{"compound": "TaGe", "space_group": "P6_3/mmc", "system": "4.5 GPa", "method": "PBE", "density [g/cm³]": 12.68, "mean distance to the nearest neighbour [Å]": 2.709, "mean distance from the Ta site to its 6 nearest neighbours [Å]": 2.709}